Calculated properties

When a Cl atom (in Cl3Hf; bonded to Hf, and to Ga of the surface; one of 2 alike) of the adsorbed product of the step HfCl4 → HfCl3* + Cl* on bare β-Ga$_{2}$O$_{3}$ (010) surface (at a coverage of 0.73/nm²) is calculated with HSE06 ΔSCF on r2SCAN+rVV10 geometries (remark: not checked against measurements; the surface is metastable, as it has a lower form; the product may have lower forms), the Cl 2p3/2 core-level shift with respect to Hf-bound Cl in gaseous HfCl$_{4}$ is -0.79 eV.